Compound; Functional; Result
a Σ9(114) grain boundary in Rh with Si in hole 2 and B in hole 3 and B for its tight atom; r2SCAN (CP2K, on a learned potential's structure, mesh ang: 28, transmission mesh ang: 130); specific resistance 0.761 fΩ m²
B-for-Si substitution at plane 4, site 1 (4-fold coordinated by Si) in a-Ti0.50Si0.50-on-Si contact sample 5; r2SCAN (our DFT code, on VASP's structure); "segregation energy relative to the bulk -0.9 eV; change in n-type Schottky barrier height 0.570 eV"
(20-21) grain boundary of ruthenium; r2SCAN (CP2K, on a learned potential's structure, mesh ang: 27, transmission mesh ang: 130); specific resistance 0.487 fΩ m²
Σ7(123) tungsten grain boundary containing an interstitial hydrogen impurity at site 2; r2SCAN (VASP, on a learned potential's structure, coarse mesh); "grain boundary segregation energy per defect -1.00 eV; grain boundary energy (GBE) 1.73 J/m²"
O adsorbed on monolayer Rh on Ir(111) after exposure to 255 L of O2 at 200 K; kinetic Monte Carlo on r2SCAN (VASP, hop ceiling: 0.3); coverage of adsorbed oxygen 0.49 ML
Σ13(510) Mo grain boundary with O at interstitial site 1; r2SCAN (our DFT code, on a learned potential's structure); specific resistance 0.93 fΩ m²
B for Ge in the film (site 1, with 5 Ti and 1 Ge as neighbours) at a contact of amorphous Ti0.50(Si,Ge)0.50 on Si0.5Ge0.5, sample 13; HSE06 + spin-orbit coupling; "segregation energy relative to the bulk -0.25 eV; change in n-type Schottky barrier height 0.152 eV"
O on Mo(110) exposed to 56 L O2 at 300 K; r2SCAN (VASP, runs: 64); "differential E_ads(O) at final coverage -3.79 eV; mean ΔE_ads per adsorbed O atom -4.10 eV"
phosphorus dopant replacing germanium at site 3 of atomic plane 4 (coordinated by 1 Ge and 3 Si) at the interface between Si0.5Ge0.5 and amorphous Ti0.50(Si,Ge)0.50, sample 2; r2SCAN; "dopant-induced volume change ΔV 0.194 Å³; residual energy E_res after removing the dopant 0.0044 eV; absolute residual volume change after dopant removal 1.3 Å³"
S-doped Rh Σ9(221) grain boundary (interstitial site 1); r2SCAN; "grain boundary segregation energy per defect -1.13 eV; grain boundary energy (GBE) 0.34 J/m²; excess volume 0.683 Å"
chemisorbed O on 1 ML Tc/Ir(111) strained by +4%; r2SCAN (VASP, four layers); "O chemisorption energy at 1/4 ML -4.17 eV; adsorption energy E_ads of the O added between 1/4 and 1/2 ML -3.81 eV"
Se in a void of the film (site 1, with 2 Ti, 4 Ge and 3 Si as neighbours) at a contact of amorphous Ti0.50(Si,Ge)0.50 on Si0.5Ge0.5, wide sample 3; r2SCAN; "dopant-induced volume change ΔV 10.9 Å³; residual energy E_res after removing the dopant 0.29 eV; absolute residual volume change after dopant removal 3.8 Å³"
pathway for As(NH2) insertion into the H3Si-SiH3 bond; CCSD(T) (PySCF, basis: cc-pV(T+d)Z); ΔEST of the inserting species -25.57 kJ/mol
silicon diffusion via Si¹⁺-O-Si⁴⁺ at the model A SiO2/Si(110) interface (across 28, Si-O-Si bond angle 150°); PET-MAD (a learned potential); activation energy for migration 2.15 eV
pathway for AlBr insertion into the H3Si-SnH3 bond; CCSD(T) at the basis limit; "barrier to insertion 81.65 kJ/mol; ΔrE -81.29 kJ/mol"
In for Ge in plane 4 (site 3, with 2 Ge and 2 Si as neighbours) at a contact of amorphous Ti0.50(Si,Ge)0.50 on Si0.5Ge0.5, sample 10; r2SCAN (VASP, unrelaxed, k points: 2, spin orbit: False); "segregation energy relative to the bulk -0.28 eV; change in n-type Schottky barrier height 0.603 eV"
O/Re/Rh/Re(0001) at -1% strain; r2SCAN (our DFT code, free layers: 2, k points: 12, layers: 4); "O chemisorption energy at 1/4 ML -3.74 eV; perpendicular O vibrational frequency at 1/4 ML 532 1/cm"
oxygen adsorbed on Au(111) strained by -2%; r2SCAN (VASP, free layers: 2, k points: 12, layers: 6); "O chemisorption energy at 1/4 ML 0.03 eV; work-function change Δφ at 1/4 monolayer 0.67 eV"
phosphorus diffusion pathway along Si²⁺–O–Si³⁺ bridge 24 (bond angle 152°) at the model B Si(001)–SiO2 interface; HSE06 (VASP, on relaxed structures); "ΔEf referenced to the same atom in the Si crystal 3.09 eV; final-state energy relative to the initial state of the hop 0.120 eV; activation energy for migration 0.8 eV"
Rh Σ19(331) grain boundary co-doped with S in interstitial position 1 and N on the roomy Rh site; HSE06 (our DFT code, on a learned potential's structure, mesh ang: 24); grain boundary segregation energy per defect -0.82 eV
oxygen on Al(111), after 10 L of O2 at 450 K; r2SCAN (VASP); "differential E_ads(O) at final coverage -5.05 eV; mean ΔE_ads per adsorbed O atom -4.96 eV"
P_Si at the a-Ti0.50Si0.50/Si interface (wide sample 4, layer 1, site 6, nearest neighbors: 4 Ti, 3 Si); a tunnelling model on HSE06 + spin-orbit coupling; log₁₀[ρc/(Ω cm²)] -9.25
oxygen on a monolayer of Cu on Cu on Ni(111) at +6% strain; RPA (VASP, free layers: 2, k points: 12, layers: 4); incremental adsorption energy of O from 1/2 to 1 ML coverage 1.07 eV
second configuration of the Cu Σ17(530) GB; r2SCAN (CP2K, on a learned potential's structure, mesh ang: 28, transmission mesh ang: 130); specific resistance 0.209 fΩ m²